Relaxed structures from a DFT study of these cases:
- bis(cyclopentadienyl)ruthenium adsorbed on amorphous InGaZnO4 with 6.9 OH per nm²
- the reaction O-H* + RuCp2 → O-Ru(C5H5)* + CpH (RuCp2 = bis(cyclopentadienyl)ruthenium) on amorphous InGaZnO4 with 6.9 OH per nm²
- the reaction RuCp2 → Ru(C5H5)* + C5H5* (RuCp2 = bis(cyclopentadienyl)ruthenium) on amorphous InGaZnO4 with 6.9 OH per nm²

They can include metastable forms and reference structures, such as a clean host or a free molecule. Learned potentials proposed many of the starting structures, and made any amorphous part.

A slab (C5Ga12H18In12O55RuZn12), relaxed in r2SCAN+rVV10 with the first 49 atoms held:
115
Lattice="10.829 0 0 0.3179 10.7511 0 0 0 32.5" pbc="T T F"
H 6.159 1.301 6.038
H 9.985 6.903 6
O 6.706 1.677 6.732
H 1.832 8.44 6.737
O 10.09 6.826 6.95
O 8.868 9.608 7.05
H 6.772 5.285 7.134
O 2.513 8.651 7.381
H 3.297 10.146 7.561
Zn 3.717 7.121 7.902
Zn 6.086 3.032 8.03
O 6.423 4.947 7.963
O 2.601 5.678 8.016
In 7.698 0.346 8.124
Zn 0.766 6.134 8.088
Ga 9.493 8.29 8.071
O 3.888 10.652 8.162
O 5.386 7.717 8.442
O 4.489 2.702 9.114
O 0.259 7.92 9.051
O 1.716 3.176 9.243
Zn 1.709 9.127 9.236
Ga 4.83 9.322 9.173
O 7.258 2.042 9.269
In 2.622 1.39 9.402
H 9.552 5.044 9.396
O 10.501 5.272 9.447
O 6.345 10.305 9.376
O 8.415 7.617 9.45
In 3.377 4.463 9.578
In 6.727 6.307 9.645
O 9.246 10.39 9.787
O 0.994 0.127 9.881
O 3.435 8.628 10.243
In 5.629 1.426 10.6
O 8.09 4.944 10.619
O 4.987 5.459 10.582
Ga 10.218 0.599 10.681
O 9.913 2.411 10.734
Zn 8.079 2.971 10.749
In 10.23 7.105 10.838
In 7.68 9.351 10.783
In 0.573 3.853 10.89
O 3.678 0.929 11.12
O 2.184 5.177 11.183
Zn 4.381 7.154 11.381
O 6.286 7.765 11.385
O 6.467 2.804 11.964
Zn 2.419 8.978 11.968
O 0.572 8.487 11.886
O 6.598 0.082 11.96
O 1.514 2.353 12.138
Zn 5.711 4.6 12.242
O 10.411 5.533 12.22
Ga 8.688 4.969 12.443
O 8.78 8.329 12.427
O 10.001 0.351 12.533
Ga 2.875 1.184 12.841
O 3.286 7.339 12.899
Ga 7.137 7.555 13.096
Ga 10.299 9.346 13.08
O 8.9 3.291 13.205
O 7.193 5.719 13.216
In 2.253 5.481 13.261
O 3.014 10.119 13.33
In 10.794 2.185 13.546
O 4.231 4.667 13.535
In 6.528 1.231 13.599
O 4.465 1.667 13.772
O 5.985 8.499 14.168
Zn 4.082 8.627 14.153
O 1.717 1.388 14.511
Ga 4.65 3.293 14.597
O 1.05 4.053 14.57
O 10.837 9.628 14.831
O 1.289 6.604 14.851
Ga 8.387 3.31 15.007
O 7.367 0.022 15.078
O 6.539 2.972 15.114
Zn 1.91 10.345 15.227
H 1.847 7.271 15.304
O 8.382 7.889 15.339
O 9.658 2.036 15.413
O 9.134 4.882 15.529
Ga 7.012 9.136 15.575
Zn 9.186 0.246 15.734
Ga 0.226 5.297 15.786
O 2.921 8.722 15.755
In 1.949 2.637 16.142
Zn 10.304 8.376 16.192
O 4.004 3.15 16.295
Ga 8.474 6.37 16.398
H 3.411 8.822 16.58
O 10.27 6.646 16.936
O 1.624 0.754 17.056
Ru 5.843 2.762 17.221
O 0.94 4.184 17.183
O 6.157 9.064 17.164
O 9.88 9.955 17.334
H 6.612 5.374 17.433
O 7.007 6.258 17.433
H 6.195 8.14 17.46
H 0.876 0.629 17.651
H 8.442 1.622 17.879
H 9.179 9.839 17.982
H 1.015 4.506 18.084
H 6.176 0.148 18.213
C 7.508 1.963 18.304
C 6.322 1.182 18.505
C 7.236 3.291 18.736
H 7.925 4.123 18.711
C 5.329 2.025 19.12
C 5.883 3.333 19.241
H 4.325 1.725 19.38
H 5.386 4.208 19.633

A slab (Ga12H14In12O55Zn12), relaxed in r2SCAN+rVV10 with the first 49 atoms held:
105
Lattice="10.829 0 0 0.3179 10.7511 0 0 0 32.5" pbc="T T F"
H 6.159 1.301 6.038
H 9.985 6.903 6
O 6.706 1.677 6.732
H 1.832 8.44 6.737
O 10.09 6.826 6.95
O 8.868 9.608 7.05
H 6.772 5.285 7.134
O 2.513 8.651 7.381
H 3.297 10.146 7.561
Zn 3.717 7.121 7.902
Zn 6.086 3.032 8.03
O 6.423 4.947 7.963
O 2.601 5.678 8.016
In 7.698 0.346 8.124
Zn 0.766 6.134 8.088
Ga 9.493 8.29 8.071
O 3.888 10.652 8.162
O 5.386 7.717 8.442
O 4.489 2.702 9.114
O 0.259 7.92 9.051
O 1.716 3.176 9.243
Zn 1.709 9.127 9.236
Ga 4.83 9.322 9.173
O 7.258 2.042 9.269
In 2.622 1.39 9.402
H 9.552 5.044 9.396
O 10.501 5.272 9.447
O 6.345 10.305 9.376
O 8.415 7.617 9.45
In 3.377 4.463 9.578
In 6.727 6.307 9.645
O 9.246 10.39 9.787
O 0.994 0.127 9.881
O 3.435 8.628 10.243
In 5.629 1.426 10.6
O 8.09 4.944 10.619
O 4.987 5.459 10.582
Ga 10.218 0.599 10.681
O 9.913 2.411 10.734
Zn 8.079 2.971 10.749
In 10.23 7.105 10.838
In 7.68 9.351 10.783
In 0.573 3.853 10.89
O 3.678 0.929 11.12
O 2.184 5.177 11.183
Zn 4.381 7.154 11.381
O 6.286 7.765 11.385
O 6.467 2.804 11.964
Zn 2.419 8.978 11.968
O 0.565 8.477 11.922
O 6.565 0.067 11.982
O 1.466 2.254 12.146
O 10.393 5.555 12.196
Zn 5.675 4.546 12.312
Ga 8.687 4.976 12.435
O 9.93 0.305 12.517
O 8.746 8.304 12.474
Ga 2.886 1.216 12.859
O 3.327 7.401 12.904
Ga 7.085 7.523 13.064
Ga 10.252 9.311 13.102
O 8.894 3.282 13.16
In 2.408 5.531 13.232
O 7.184 5.704 13.215
O 2.954 10.158 13.358
In 10.674 2.08 13.501
In 6.479 1.259 13.616
O 4.25 4.577 13.632
O 4.4 1.67 13.895
O 0.908 4.135 14.144
O 6.004 8.421 14.216
Zn 4.106 8.673 14.199
H 1.545 3.465 14.443
O 1.575 1.468 14.645
Ga 4.668 3.268 14.869
O 10.766 9.589 14.85
O 6.558 2.957 14.962
Ga 8.325 3.405 14.952
O 1.614 6.326 15.058
Zn 1.848 10.278 15.143
O 7.703 10.74 15.054
O 9.575 2.102 15.44
O 9.183 4.973 15.373
H 2.003 7.131 15.472
Ga 6.928 9.177 15.635
O 2.875 8.653 15.716
Zn 9.143 0.285 15.774
Ga 0.256 5.233 15.772
O 8.306 7.975 15.843
Zn 10.278 8.407 16.334
O 3.738 3.312 16.402
In 2.088 2.225 16.527
H 3.37 8.816 16.531
H 10.591 3.113 16.571
Ga 8.551 6.287 16.552
O 0.532 3.665 16.857
O 10.389 6.602 16.913
O 5.637 9.325 16.901
O 1.662 0.319 17.165
O 10.092 10.093 17.378
H 5.667 10.16 17.375
H 0.792 0.172 17.573
O 7.312 5.51 17.565
H 6.588 6.087 17.819
H 9.529 10.062 18.155

A slab (C10Ga12H24In12O55RuZn12), relaxed in r2SCAN+rVV10 with the first 49 atoms held:
126
Lattice="10.829 0 0 0.3179 10.7511 0 0 0 32.5" pbc="T T F"
H 6.159 1.301 6.038
H 9.985 6.903 6
O 6.706 1.677 6.732
H 1.832 8.44 6.737
O 10.09 6.826 6.95
O 8.868 9.608 7.05
H 6.772 5.285 7.134
O 2.513 8.651 7.381
H 3.297 10.146 7.561
Zn 3.717 7.121 7.902
Zn 6.086 3.032 8.03
O 6.423 4.947 7.963
O 2.601 5.678 8.016
In 7.698 0.346 8.124
Zn 0.766 6.134 8.088
Ga 9.493 8.29 8.071
O 3.888 10.652 8.162
O 5.386 7.717 8.442
O 4.489 2.702 9.114
O 0.259 7.92 9.051
O 1.716 3.176 9.243
Zn 1.709 9.127 9.236
Ga 4.83 9.322 9.173
O 7.258 2.042 9.269
In 2.622 1.39 9.402
H 9.552 5.044 9.396
O 10.501 5.272 9.447
O 6.345 10.305 9.376
O 8.415 7.617 9.45
In 3.377 4.463 9.578
In 6.727 6.307 9.645
O 9.246 10.39 9.787
O 0.994 0.127 9.881
O 3.435 8.628 10.243
In 5.629 1.426 10.6
O 8.09 4.944 10.619
O 4.987 5.459 10.582
Ga 10.218 0.599 10.681
O 9.913 2.411 10.734
Zn 8.079 2.971 10.749
In 10.23 7.105 10.838
In 7.68 9.351 10.783
In 0.573 3.853 10.89
O 3.678 0.929 11.12
O 2.184 5.177 11.183
Zn 4.381 7.154 11.381
O 6.286 7.765 11.385
O 6.467 2.804 11.964
Zn 2.419 8.978 11.968
O 0.573 8.477 11.904
O 6.563 0.069 11.976
O 1.482 2.301 12.178
Zn 5.761 4.584 12.233
O 10.409 5.561 12.21
Ga 8.702 4.978 12.432
O 8.756 8.311 12.397
O 9.963 0.324 12.513
Ga 2.884 1.225 12.876
O 3.299 7.39 12.916
Ga 10.226 9.322 13.047
Ga 7.132 7.544 13.126
O 8.912 3.287 13.158
In 2.439 5.49 13.228
O 7.208 5.713 13.217
O 2.953 10.157 13.35
In 10.713 2.076 13.543
O 4.321 4.629 13.507
In 6.494 1.229 13.623
O 4.414 1.662 13.904
O 0.901 4.159 14.217
O 5.989 8.52 14.209
Zn 4.103 8.699 14.165
H 1.584 3.564 14.593
O 1.66 1.474 14.657
Ga 4.657 3.316 14.732
O 10.766 9.545 14.775
Ga 8.297 3.324 14.928
O 7.48 0.016 15.037
O 6.512 2.952 14.991
Zn 1.756 10.293 15.07
O 8.357 7.766 15.23
O 2.01 6.099 15.345
O 9.56 2.056 15.404
O 9.153 4.812 15.518
H 2.105 7.07 15.505
Ga 7.13 9.149 15.545
O 2.83 8.693 15.681
O 3.34 3.651 15.948
Ga 0.281 5.081 15.861
Zn 9.286 0.285 15.969
Zn 10.25 8.327 16.127
Ga 8.541 6.303 16.376
H 10.608 2.932 16.579
H 3.2 8.619 16.566
In 2.14 2.036 16.658
H 5.666 1.451 16.814
O 10.425 6.57 16.761
O 0.661 0.401 16.852
O 0.532 3.494 16.898
H 3.809 10.619 16.984
Ru 3.139 5.372 17.073
O 6.512 9.001 17.251
O 9.527 9.682 17.358
C 3.695 0.716 17.639
O 7.298 6.17 17.638
H 6.206 9.844 17.616
C 5.017 1.312 17.668
H 8.666 9.468 17.742
H 0.856 10.687 17.686
H 6.912 7.049 17.775
H 4.745 7.533 18.06
C 4.068 6.752 18.383
H 2.051 7.747 18.356
C 2.657 6.869 18.531
H 5.463 5.019 18.681
C 4.455 5.401 18.722
C 2.153 5.58 18.902
C 3.218 0.732 19.022
C 5.277 1.709 18.959
H 1.112 5.328 19.04
C 3.274 4.684 19.055
H 6.163 2.231 19.292
H 3.226 3.639 19.335
H 2.29 0.299 19.369
C 4.169 1.354 19.793
H 4.092 1.557 20.851

A slab (C5Ga12H18In12O55RuZn12), relaxed in r2SCAN+rVV10 with the first 49 atoms held:
115
Lattice="10.829 0 0 0.3179 10.7511 0 0 0 32.5" pbc="T T F"
H 6.159 1.301 6.038
H 9.985 6.903 6
O 6.706 1.677 6.732
H 1.831 8.44 6.737
O 10.09 6.826 6.95
O 8.868 9.608 7.05
H 6.772 5.285 7.134
O 2.513 8.651 7.381
H 3.297 10.146 7.561
Zn 3.717 7.121 7.902
Zn 6.086 3.032 8.03
O 6.423 4.947 7.963
O 2.601 5.678 8.016
In 7.698 0.346 8.124
Zn 0.766 6.134 8.088
Ga 9.493 8.29 8.071
O 3.888 10.652 8.162
O 5.386 7.717 8.442
O 4.489 2.702 9.114
O 0.259 7.92 9.051
O 1.716 3.176 9.243
Zn 1.709 9.127 9.236
Ga 4.83 9.322 9.173
O 7.258 2.042 9.269
In 2.622 1.39 9.402
H 9.552 5.044 9.396
O 10.501 5.272 9.447
O 6.345 10.305 9.376
O 8.415 7.617 9.45
In 3.377 4.463 9.578
In 6.727 6.307 9.645
O 9.246 10.389 9.787
O 0.994 0.127 9.881
O 3.435 8.629 10.243
In 5.629 1.426 10.6
O 8.09 4.944 10.619
O 4.987 5.459 10.582
Ga 10.218 0.599 10.681
O 9.913 2.411 10.734
Zn 8.079 2.971 10.749
In 10.23 7.105 10.838
In 7.68 9.351 10.783
In 0.573 3.853 10.89
O 3.678 0.929 11.12
O 2.184 5.177 11.183
Zn 4.381 7.154 11.381
O 6.287 7.765 11.385
O 6.467 2.804 11.964
Zn 2.419 8.977 11.968
O 0.559 8.51 11.884
O 6.578 0.07 11.978
O 1.527 2.302 12.08
O 10.389 5.544 12.204
Zn 5.673 4.571 12.289
Ga 8.673 4.978 12.434
O 9.961 0.341 12.529
O 8.757 8.322 12.482
Ga 2.889 1.197 12.868
O 3.315 7.331 12.911
Ga 7.096 7.539 13.065
Ga 10.287 9.339 13.104
O 8.903 3.299 13.189
O 7.173 5.716 13.205
In 2.316 5.444 13.254
O 3.031 10.119 13.33
In 10.766 2.179 13.446
In 6.539 1.255 13.607
O 4.262 4.615 13.656
O 4.449 1.651 13.888
O 6.022 8.435 14.232
Zn 4.104 8.635 14.163
O 0.957 4.056 14.354
O 1.644 1.383 14.497
O 1.208 6.633 14.715
Ga 4.721 3.247 14.765
O 10.8 9.619 14.859
O 6.594 2.943 15.014
Ga 8.388 3.375 14.988
O 7.434 0.016 15.071
H 1.755 7.247 15.244
Zn 1.902 10.334 15.22
O 9.722 2.14 15.443
O 9.079 5.016 15.446
Ga 0.165 5.282 15.564
Ga 6.974 9.195 15.629
Zn 9.232 0.326 15.739
O 8.346 7.975 15.807
O 2.93 8.724 15.752
In 1.482 2.628 16.146
O 3.622 3.244 16.283
Zn 10.276 8.458 16.326
H 3.49 8.864 16.528
Ga 8.515 6.335 16.623
H 3.644 4.068 16.786
O 1.429 0.714 17.039
O 10.385 6.652 16.975
O 5.773 9.256 16.997
O 0.828 4.361 17.067
H 5.716 10.124 17.405
O 10.027 10.112 17.398
H 0.646 0.477 17.556
O 7.245 5.808 17.759
H 3.785 6.86 17.924
H 6.72 6.561 18.048
H 9.377 10.068 18.104
Ru 1.117 5.97 18.296
H 1.922 8.716 18.539
C 3.013 6.748 18.674
C 2.025 7.744 19.005
H 3.401 4.7 19.534
C 2.809 5.603 19.518
C 1.187 7.206 20.021
C 1.655 5.875 20.317
H 0.335 7.692 20.471
H 1.203 5.194 21.023

A slab (C5Ga12H18In12O55RuZn12), relaxed in r2SCAN+rVV10 with the first 49 atoms held:
115
Lattice="10.829 0 0 0.3179 10.7511 0 0 0 32.5" pbc="T T F"
H 6.159 1.301 6.038
H 9.985 6.903 6
O 6.706 1.677 6.732
H 1.832 8.44 6.737
O 10.09 6.826 6.95
O 8.868 9.608 7.05
H 6.772 5.285 7.134
O 2.513 8.651 7.381
H 3.297 10.146 7.561
Zn 3.717 7.121 7.902
Zn 6.086 3.032 8.03
O 6.423 4.947 7.963
O 2.601 5.678 8.016
In 7.698 0.346 8.124
Zn 0.766 6.134 8.088
Ga 9.493 8.29 8.071
O 3.888 10.652 8.162
O 5.386 7.717 8.442
O 4.489 2.702 9.114
O 0.259 7.92 9.051
O 1.716 3.176 9.243
Zn 1.709 9.127 9.236
Ga 4.83 9.322 9.173
O 7.258 2.042 9.269
In 2.622 1.39 9.402
H 9.552 5.044 9.396
O 10.501 5.272 9.447
O 6.345 10.305 9.376
O 8.415 7.617 9.45
In 3.377 4.463 9.578
In 6.727 6.307 9.645
O 9.246 10.39 9.787
O 0.994 0.127 9.881
O 3.435 8.628 10.243
In 5.629 1.426 10.6
O 8.09 4.944 10.619
O 4.987 5.459 10.582
Ga 10.218 0.599 10.681
O 9.913 2.411 10.734
Zn 8.079 2.971 10.749
In 10.23 7.105 10.838
In 7.68 9.351 10.783
In 0.573 3.853 10.89
O 3.678 0.929 11.12
O 2.184 5.177 11.183
Zn 4.381 7.154 11.381
O 6.286 7.765 11.385
O 6.467 2.804 11.964
Zn 2.419 8.978 11.968
O 0.562 8.508 11.883
O 6.58 0.072 11.975
O 1.531 2.307 12.081
O 10.389 5.54 12.203
Zn 5.672 4.571 12.292
Ga 8.672 4.977 12.435
O 9.964 0.34 12.528
O 8.761 8.323 12.464
Ga 2.89 1.196 12.868
O 3.315 7.331 12.912
Ga 7.105 7.543 13.072
Ga 10.285 9.336 13.098
O 8.901 3.291 13.185
O 7.174 5.718 13.208
In 2.314 5.444 13.255
O 3.027 10.118 13.336
In 10.767 2.181 13.439
In 6.54 1.26 13.6
O 4.259 4.607 13.657
O 4.45 1.646 13.883
O 6.016 8.464 14.219
Zn 4.102 8.637 14.161
O 0.963 4.067 14.371
O 1.643 1.386 14.496
O 1.214 6.651 14.718
Ga 4.712 3.238 14.767
O 10.805 9.619 14.851
O 6.591 2.942 15.017
Ga 8.39 3.363 14.986
O 7.443 0.03 15.061
H 1.766 7.287 15.219
Zn 1.89 10.336 15.21
O 9.732 2.134 15.444
O 9.089 4.991 15.448
Ga 0.191 5.308 15.586
O 8.392 7.931 15.593
Ga 7.031 9.184 15.592
Zn 9.244 0.322 15.736
O 2.894 8.701 15.732
In 1.441 2.624 16.146
O 3.6 3.209 16.276
Zn 10.265 8.43 16.288
Ga 8.471 6.348 16.54
H 3.363 8.756 16.572
H 3.675 3.99 16.835
O 1.389 0.702 17.027
O 10.334 6.632 16.973
O 0.827 4.364 17.083
O 6.032 9.119 17.109
O 9.955 10.058 17.382
H 5.872 9.985 17.493
H 0.634 0.45 17.575
O 7.124 6.022 17.663
H 6.605 6.83 17.772
H 9.27 9.993 18.053
Ru 10.898 5.41 18.655
H 8.431 4.826 19.898
C 9.458 5.067 20.128
H 10.475 3.054 20.198
H 9.408 7.305 20.249
C 10.546 4.129 20.278
C 9.974 6.389 20.313
C 0.907 4.876 20.509
C 0.553 6.278 20.507
H 1.899 4.472 20.641
H 1.24 7.103 20.629
